Simulation summary

AlN (space group P63mc) doped with 1.3×10²¹ cm⁻³ Sc (2.78% of the Al sublattice), without spin-orbit coupling, periodic arrangement of neutral dopant atoms, undoped bulk r2SCAN cell dimensions / TASK on r2SCAN geometries (remark: not checked against measurements) / doped-to-undoped conduction band velocity ratio at the filling level for one electron per dopant, corrected for supercell band folding 0.90 / spectral weight of the unfolded conduction band at the level corresponding to one electron per dopant 63 % / projection of the conduction band onto Sc atoms at the Fermi energy for one electron per dopant atom 16 % / pre-doping CB weight on the replaced atom at E_F for 1 e⁻ per dopant 1.7 %
silicon-doped BAs (F-43m) with a dopant concentration of 5.7×10²⁰ atoms/cm³ (1.56% of the boron replaced), without spin-orbit coupling, periodic arrangement of neutral dopant atoms, undoped bulk r2SCAN cell dimensions / TASK on r2SCAN geometries (remark: not checked against measurements) / zone-folding-corrected Fermi velocity ratio v_F(doped)/v_F(undoped band) 0.99 / retained spectral weight (unfolded band, Fermi surface) 95 % / fraction of the band's weight on silicon at the Fermi surface 2.9 % / percentage contribution of the replaced atom to the undoped band at the Fermi level 0.7 %
substitutionally Ti-doped Zn2SnO4 (P4122) (12.5% of Sn sites, 1.5×10²¹ cm⁻³), without spin-orbit coupling, periodic arrangement of neutral dopant atoms, undoped bulk r2SCAN cell dimensions / TASK on r2SCAN geometries (remark: not checked against measurements) / doped-to-undoped conduction band velocity ratio at the filling level for one electron per dopant, corrected for supercell band folding 0.95 / spectral weight of the unfolded conduction band at the level corresponding to one electron per dopant 85 % / projection of the conduction band onto Ti atoms at the Fermi energy for one electron per dopant atom 9.0 % / pre-doping CB weight on the replaced atom at E_F for 1 e⁻ per dopant 3.1 %
Ti-substituted Zn2SnO4 (P4122) (6.25% Sn-site substitution, [Ti] = 7.7×10²⁰ cm⁻³), without spin-orbit coupling, periodic arrangement of neutral dopant atoms, undoped bulk r2SCAN cell dimensions / LAK on r2SCAN geometries (remark: not checked against measurements) / doped-to-undoped conduction band velocity ratio at the filling level for one electron per dopant, corrected for supercell band folding 0.96 / spectral weight of the unfolded conduction band at the level corresponding to one electron per dopant 94 % / projection of the conduction band onto Ti atoms at the Fermi energy for one electron per dopant atom 2.7 % / pre-doping CB weight on the replaced atom at E_F for 1 e⁻ per dopant 1.4 %